[DFT-r2SCAN] Mn2CoNi2PtAl2 [P-4m2]: real part of the dielectric constant at a wavelength of 633 nm = 2.0, imaginary permittivity ε″ at 633 nm = 13